Calculated properties

| formula | symmetry | functional | result | measured |
|---|---|---|---|---|
| rhombohedral Ti8C4N | R-3m | r2SCAN | Ti–C nearest-neighbor distance 2.09 Å; Ti–N nearest-neighbor distance 2.14 Å | - |
| ZrO2 | Pnma | r2SCAN | E_hull 105 meV atom⁻¹; atomization energy per atom 7.43 eV/atom; crystal density 5.06 g/cm^3 | ZrO2 (phase not stated): cohesive energy = 7.6 eV per atom, density = 5.89 g/cm³ |
| Au4InGaBi2 | P2/m | r2SCAN | number of electrons in occupied 4s states per Ga atom 1.5; occupied Ga 4s band center relative to the Fermi level -6.15 eV; number of electrons in occupied 4p states per Ga atom 2.1; occupied Ga 4p band center relative to the Fermi level -3.78 eV; number of electrons in occupied 6s states per Bi atom 1.9; occupied Bi 6s band center relative to the Fermi level -10.93 eV | - |
| kermesite (Sb2OS2) | P-1 | r2SCAN+rVV10 | electron eff. mass (18° off the (100) normal) 0.19 m_e; electron effective mass along the b axis 2.6 m_e; out-of-plane (⊥ ab) electron effective mass m* 26 m_e | - |
| hexagonal La3Mg2Pt3 | P6_3/mcm | r2SCAN | E_f -0.98 eV/atom | - |
| monoclinic BaZn2 | C2/m | r2SCAN | reflectance at 450 nm 56 %; reflectance at 550 nm 51 %; reflectance at 633 nm 52 %; reflectance at 650 nm 53 % | - |
| monoclinic Pd8AuZn2 | C2/m | r2SCAN | mean imaginary part of the interband dielectric function from 800 to 2500 nm 52 | - |
| BaPtZn2 | R3m | r2SCAN | K_0 59 GPa | - |
| orthorhombic Pd8Bi2P | Immm | r2SCAN | hyperbolic bandwidth 0.00 eV; mean imaginary part of the interband dielectric function from 800 to 2500 nm 35 | - |
| tetragonal Lu3NiRh2 | P4/mmm | r2SCAN | principal EFG component V_zz at the Ni site 0.22 ×10²¹ V/m²; electric field gradient asymmetry η at the nickel nucleus 0.00; magnitude of the Ni quadrupole coupling constant 0.853 MHz; max. NQR freq. (Ni) 0.426 MHz; principal EFG component V_zz at the Rh site 1.13 ×10²¹ V/m²; electric field gradient asymmetry η at the rhodium nucleus 0.00 | - |
| W2CoNiP4 | P-3m1 | r2SCAN | shear modulus μ 133 GPa; Young's modulus 332 GPa; lateral contraction ratio ν 0.25; crystal density 9.56 g/cm^3; bulk modulus 217 GPa; A_U 0.16 | - |
| Pd6AlGe | P4/mmm | r2SCAN | interband ε_2 at 3 eV 15; interband ε_2 at 5 eV 5.8 | - |